First-principles data

NiRuTaO<sub>6</sub> [Pmn2<sub>1</sub>] | r²SCAN+U | formation enthalpy -1.99 eV atom⁻¹